| Formula | System | Method | Remark | Formation enthalpy [eV] |
|---|---|---|---|---|
| zinc-blende beryllium selenide | neutral Se vacancy (VSe), 54-atom cell, Be-rich | LDA | doubtful: it includes the strain energy of another functional's geometry | 3.45 |